Simulation summary

| Compound | Case | Method | Remark | Result |
|---|---|---|---|---|
| hydroxylated α-cristobalite SiO2(101) with 4.9 single silanols per nm² | reaction O-H* + SiMe3(NMe2) → O-SiMe2(NMe2)* + CH4 (first ligand exchange), surface supercell of 1.63 nm² | r2SCAN+rVV10 | not checked against measurements | adsorption energy of the reactant before it reacts (negative values mean binding) -0.98 eV; reaction energy after desorption of the gaseous product, relative to the separated reactants -1.87 eV; E(separated products, best site found) − E(separated reactants) -2.06 eV; reaction energy ΔE, separated reactants → adsorbed products (before desorption) -1.97 eV; desorption energy of the gas-phase product 0.10 eV |
| Si(100)-(2×1), with one F on each dimer atom | etch step (*Si)2(*SiF)Si• + CH3Cl(g) → (*Si)2(*SiF)SiCl + CH3(g) (the dangling bond taking Cl from CH3Cl), 1.18 nm² cell | HSE06-D3(BJ)//r2SCAN+rVV10 with a ωB97M-V cluster correction | not checked against measurements | ΔE_ads prior to reaction (< 0 when bound) -0.36 eV; relative energy of the separated products (separated reactants = 0) -0.46 eV; energy of the adsorbed products relative to the separated reactants -0.57 eV; desorption energy E_des of the volatile product 0.12 eV |